MACE-MPA-0 (machine-learned potential) gives Ba₂Ir₃O₈ in C2/m, no. 12 (ε_biax = +1.2% in the (001) plane) a volume per atom of 16 Å³/atom.